DFT results

We ran DFT (PBEsol) on P substituting for O in Eu2OI2 [Ibam] (1 in 6) and found that its cell parameter a is 7.560 angstrom, its unit cell dimension b is 12.27 angstrom, its c-axis length is 6.488 angstrom, its mean dopant–neighbour distance over the 4 closest atoms is 2.716 angstrom and its per-atom volume change ΔV/V$_0$ is 5.207 %. When a Sn substitutional on Ge (site 1 of 2) in Ge$_3$Si$_3$N$_8$ [P3, no. 143] (1-in-6 replacement) is calculated with r2SCAN meta-GGA (remark: doubtful), the ΔE$_{sub}$ is 1.41 eV. When HfV$_2$B$_6$ [P6/mmm, no. 191] is calculated with DFT (PBEsol), the volume per atom is 8.4 Å^3/atom. When the (110) facet of CoPd$_4$Al$_5$ [P4/mmm, no. 123] (slab thickness = 6.3 Å) is calculated with r2SCAN meta-GGA, the N(E) within ~0.2 eV of E$_F$ is 0.376 states/eV per atom, the spin polarization near E$_F$ is -6.15 % and the maximum site-projected spin moment is 1.315 μB. When the (100) facet of TiPd$_7$ [I4/mmm, no. 139] (slab thickness = 3.9 Å) is calculated with HSE06 hybrid DFT, the calculated band gap E$_g$ is 0.00 eV. We ran DFT (PBEsol) on neutral Sn on the Si site (next to 2 C and 2 Ge) in SnSi$_7$C$_2$Ge$_6$ [Imm2, no. 44] (32-atom host supercell) and found that its N(E) within ~0.4 eV of E$_F$ is 0.227 states/eV per atom. When the (11-20) surface of RbMgRhCl6 [P312] (12.5 Å film) is calculated with HISS, the electron affinity is 5.03 eV. We ran r2SCAN meta-GGA on the (0001) facet of V$_3$N$_2$ [R-3c, no. 167] (slab thickness = 4.7 Å) and found that its average nearest-neighbor distance ⟨d$_{NN}$⟩ is 1.866 angstrom, its distance between the top and bottom atomic planes of the slab is 4.097 angstrom and its minimum atomic pair distance r$_{min}$ is 1.842 angstrom. When Ta$_5$VRhNi [Pmm2, no. 25] is calculated with LAK (remark: doubtful: it includes the strain energy of another functional's geometry), the formation energy is -0.16 eV/atom. When the (110) facet of EuHg [Pm-3m, no. 221] (slab thickness = 8.1 Å) is calculated with HSE06 hybrid DFT, the work function is 2.84 eV. We ran r²SCAN+SOC on an Y substitutional on W in W$_2$B [I4/mcm, no. 140] (1-in-16 replacement) and found that its ΔE$_{sub}$ is 2.01 eV. When the (001) facet of Co$_8$In [I4/mmm, no. 139] (slab thickness = 3.6 Å) is calculated with PBEsol+DMFT, the largest long-lived d-shell local moment in the paramagnetic state is 1.241 μB, the largest instantaneous d-electron local moment is 1.747 μB and the mass enhancement m*/m is 3.731. When a Ru substitutional on Zn in zinc-blende ZnSe [F-43m, no. 216] (1-in-16 replacement) is calculated with r2SCAN meta-GGA, the cell parameter a is 5.668 angstrom, the mean dopant–neighbour distance over the 4 closest atoms is 2.461 angstrom and the per-atom volume change ΔV/V$_0$ is 0.113 %. When the neutral N self-interstitial in Sc$_3$TiN$_4$ [Cmmm, no. 65] (32-atom supercell, elemental reference states) is calculated with MACE-MPA-0 (machine-learned potential), the E$_{form}$ is 2.98 eV. When a Ni substitutional on Al in ZrPt$_3$Al$_2$ [P6$_3$/mmc, no. 194] (1-in-12 replacement) is calculated with DFT-LDA, the N(E) within ~0.4 eV of E$_F$ is 0.422 states/eV per atom. We ran DFT-LDA on the (10-10) facet of Pb$_2$CdSe$_3$ [P-3m1, no. 164] (slab thickness = 14.6 Å) and found that its electron affinity is 4.22 eV. When Au$_2$Ag$_2$Ga [C2/c, no. 15] is calculated with WC, the N(E) within ~0.4 eV of E$_F$ is 0.297 states/eV per atom. When Rb$_2$PbGe$_2$Se$_4$ [C2/m, no. 12] is calculated with rMS-RPBEl (remark: doubtful: it includes the strain energy of another functional's geometry), the formation energy is -0.59 eV/atom. When a Lu substitutional on Ca in Ba$_2$CaAl$_2$P$_4$ [P-1, no. 2] (1-in-4 replacement) is calculated with PET-OMat-S (machine-learned potential), the ΔE$_{sub}$ is -0.48 eV. When NiV$_2$O$_6$ [C2/c, no. 15] is calculated with DFT-LDA, the magnetization M is 0.22 Bohr magnetons per atom. We ran r²SCAN+rVV10 on a neutral Co vacancy in TaMnCo$_2$ [Fm-3m, no. 225] (32-atom host supercell) and found that its N(E) within ~0.4 eV of E$_F$ is 0.462 states/eV per atom, its spin polarization near E$_F$ is 67.80 %, its M$_{tot}$ per cell is 45.09 μB and its maximum site-projected spin moment is 3.623 μB. When the (100) facet of Cd$_3$Zn$_3$S$_4$Se$_2$ [C2, no. 5] (slab thickness = 6.0 Å) is calculated with r2SCAN meta-GGA, the VBM depth below vacuum is 6.11 eV. When a (001) film of FeRh2Al8 (about 11 Å thick (on the ordered crystal's own axes)) is calculated with HSE06 hybrid DFT (remark: not the ground state; doubtful), the spin polarization near E$_F$ is 4.70 %. We ran r2SCAN meta-GGA on a neutral Pd vacancy in Y$_7$Pd$_2$Se$_2$ [Imm2, no. 44] (33-atom host supercell) and found that its N(E) within ~0.4 eV of E$_F$ is 0.882 states/eV per atom. We ran vdW-DF3-opt2 on neutral Au on the Ag site in Au$_4$AgZn$_2$Al [R-3m, no. 166] (32-atom host supercell) and found that its N(E) within ~0.4 eV of E$_F$ is 0.271 states/eV per atom. When a C substitutional on N (next to 1 Al, 1 In and 4 Sc) in Sc$_5$In$_2$AlN$_8$ [C222, no. 21] (1-in-16 replacement) is calculated with MACE-MPA-0 (machine-learned potential), the ΔE$_{sub}$ is 2.88 eV. When CaNi$_5$ [P6/mmm, no. 191] is calculated with DFT-LDA, the N(E) within ~0.4 eV of E$_F$ is 1.482 states/eV per atom, the spin polarization near E$_F$ is -45.86 % and the maximum site-projected spin moment is 0.476 μB. We ran r2SCAN meta-GGA on the (100) surface of InGa4Sb5 [Imm2] (4.4 Å film) and found that its average nearest-neighbor distance ⟨d$_{NN}$⟩ is 2.630 angstrom, its distance between the top and bottom atomic planes of the slab is 2.988 angstrom and its minimum atomic pair distance r$_{min}$ is 2.606 angstrom. We ran HSE06+D3 on a two-dimensional structure of Ag$_2$CdP$_2$S$_6$ [C2/c, no. 15] (layer number N = 1) and found that its electron affinity is 3.54 eV. We ran HSE06 hybrid DFT on a Ge substitutional on Ir in CuAu-type NbIr (1-in-16 replacement) and found that its N(E) within ~0.4 eV of E$_F$ is 0.576 states/eV per atom. When a Si substitutional on Ge in LaYGeSe [R3m, no. 160] (1-in-7 replacement) is calculated with r2SCAN meta-GGA (remark: doubtful: the average over energy may be far from the value at the Fermi level itself, and can even change the other way), the N(E) within ~0.4 eV of E$_F$ is 0.266 states/eV per atom. We ran r²SCAN+rVV10 on Pd3Ni [P4/mmm] and found that its N(E) within ~0.4 eV of E$_F$ is 0.989 states/eV per atom, its spin polarization near E$_F$ is -50.18 % and its maximum site-projected spin moment is 1.100 μB.